DFT results

Cs2RbSn2Br7 (space group I4/mmm)
functional: r²SCAN+rVV10
average QTAIM charge of Cs: 0.87 e
average QTAIM charge of Rb: 0.90 e
average QTAIM charge of Sn: 1.17 e
average QTAIM charge of Br: -0.71 e

Y2NiAs (space group Amm2, orthorhombic)
functional: r²SCAN
ρλ product along the least favorable axis: 35.1 ×10⁻¹⁶ Ω m²